formula  symmetry  system  functional  remark  result
a 4-atom Co cluster on monolayer WSe2  -  unreacted with the surface  r2SCAN+rVV10  this method missed its lab check; rests on an intact structure that is metastable against reacting with the surface; the flat form isn't level  energy of the heaped or upright form less the flat-lying form -0.42 eV
bare RuAl(110)  -  F atom (bonded to Ti) of intact adsorbed TiF4, coverage 1.00 per nm²  PBEsol ΔSCF on r2SCAN+rVV10 geometries  its lab check passed, but had no case like this  F 1s binding energy (referenced to the Fermi level, calibrated to one measured line) 683.99 eV
O vacancy with 2 added F atoms near the amorphous HfO2/amorphous InGaZn4O7 interface  -  z = 6.7 Å into amorphous InGaZn4O7, with z = 0 at interface 1  r2SCAN meta-GGA  one site in one model; a lower structure may be missing; a nearby site is lower; a lower state of another sort isn't counted; not checked against measurements  total binding energy with respect to 2 isolated F atoms (positive = stable), Fermi level at the a-InGaZn4O7 valence band edge 5.57 eV; E_b relative to 2 free F atoms (positive if bound), E_F at midgap of a-InGaZn4O7 6.89 eV; binding energy of 2 F relative to free atoms (positive = bound), with the Fermi level at the conduction band minimum of amorphous InGaZn4O7 8.21 eV
amorphous InGaZnO4 (a-InGaZnO4)  -  O atom (of a hydroxyl; neighbours Zn at 2.03 Å (which has 3 O), In at 2.26 Å (5 O), In at 2.27 Å (6 O); H at 0.987 Å; 0.99 Å from the defect) at an O vacancy holding two H (charge +2; as one H on metal and a hydroxyl; the missing O was bonded to 3 In and 1 Zn; nearest metals In at 1.8 Å, Zn at 2.0 Å, In at 2.4 Å, In at 2.6 Å and Ga at 3.5 Å)  HSE06 ΔSCF on r2SCAN geometries  a learned potential made the glass; includes a lasting rearrangement of the glass; without the cell's charged background, about 0.2 eV higher per unit of positive charge  O 1s binding energy relative to the average for oxygen in the defect-free film 1.97 eV
Ni2Si (dinickel silicide)  Pnma, orthorhombic  H substituting for Ni in an off-center position, Wyckoff 4c site of Ni, shortest interatomic distance 2.29 Å (to Si)  RPBE  not checked against measurements  defect formation energy relative to the lowest-energy H site at the Ni-rich limit where a native defect becomes spontaneous 1.46 eV; defect formation energy relative to the lowest-energy H site at the Si-rich limit where a native defect becomes spontaneous 0.06 eV; formation energy relative to the most stable H site, at the midpoint of the chemical potential range 0.28 eV
LiNbO3 (LN)  R3c, rhombohedral  LiNbO3-type, uniaxial tension along [2-1-10], other stress components relaxed  r2SCAN meta-GGA  -  σ_true (tension, ε = 8.7%) 10.4 GPa; σ_true (tension, ε = 10%) 10.1 GPa; σ_true (tension, ε = 12.5%) 9.68 GPa
GeCl4 adsorbed on Si(100)-(2×1), with one OH and one H on each dimer, and every OH on the same side of the row  -  coverage 0.85 per nm², intact  r2SCAN+rVV10  the clean slab may have lower forms; at best metastable, as a reacted form is lower in r2SCAN+rVV10  adsorbate net charge from Bader analysis 0.01 e; vacuum level shift ΔE_vac due to adsorption -0.01 eV
a-Ta2O5 (4.7 OH/nm²)  -  reaction [C4H9S]* + HfCl4 → Cl* + [C4H9S]HfCl3* at a full inhibitor layer of butanethiol (bound by BuSH + OH* → C4H9S* + H2O; 3.1 per nm²), less one molecule per cell,, supercell area 1.27 nm², p_gas = 10 Pa  transition-state theory on ωB97M-V//r2SCAN+rVV10  not checked against measurements; an unconfirmed saddle; one patch of a glass that a learned potential made; the product can fall back, so it assumes a further step that takes 1 s; the slab has a lower form; with estimated vibrations  common logarithm of the net per-site reaction rate in s⁻¹ at 150 °C, competition from other reactions ignored 1.0; common logarithm of the net per-site reaction rate in s⁻¹ at 250 °C, competition from other reactions ignored 0.8; common logarithm of the net per-site reaction rate in s⁻¹ at 350 °C, competition from other reactions ignored 0.7